{"compound": "one argon atom introduced into the amorphous MoN structure", "system": "mean over cells, most stable site half filled in equilibrium with ideal Ar gas", "method": "RPBE on rescaled r2SCAN geometries", "remark": "not checked against measurements; the glass itself settled at a site, which makes this unsure; a most stable site has a host atom moved to another place, and a lower one may have been missed; a site's energy may be too low, if the glass itself settled; a learned potential made the glass", "decimal logarithm of the gas-phase pressure in bar at 25 °C": 72.7, "decimal logarithm of the gas-phase pressure in bar at 100 °C": 59.4, "decimal logarithm of the gas-phase pressure in bar at 400 °C": 35.8}
{"compound": "one helium atom introduced into the amorphous W2N structure", "system": "mean over cells, most stable site half filled in equilibrium with ideal He gas", "method": "r²SCAN", "remark": "not checked against measurements; a cell of the glass isn't fully settled; a learned potential made the glass", "decimal logarithm of the gas-phase pressure in bar at 25 °C": 23.3, "decimal logarithm of the gas-phase pressure in bar at 100 °C": 19.8, "decimal logarithm of the gas-phase pressure in bar at 400 °C": 13.7}
{"compound": "one argon atom introduced into the amorphous Ta4N5 structure", "system": "mean over cells, most stable site half filled in equilibrium with ideal Ar gas", "method": "r²SCAN", "remark": "not checked against measurements; a most stable site has a host atom moved to another place, and a lower one may have been missed; a cell of the glass isn't fully settled; a learned potential made the glass", "decimal logarithm of the gas-phase pressure in bar at 25 °C": 53.5, "decimal logarithm of the gas-phase pressure in bar at 100 °C": 44.1, "decimal logarithm of the gas-phase pressure in bar at 400 °C": 27.4}
{"compound": "one oxygen atom introduced into the amorphous Ni60Nb40 structure", "system": "averaged over cells, most stable site half occupied in equilibrium with ideal triplet O2 gas", "method": "r²SCAN", "remark": "not checked against measurements; a most stable site has a host atom moved to another place, and a lower one may have been missed; a learned potential made the glass", "decimal logarithm of the gas-phase pressure in bar at 25 °C": -112.4, "decimal logarithm of the gas-phase pressure in bar at 100 °C": -88.0, "decimal logarithm of the gas-phase pressure in bar at 400 °C": -44.8}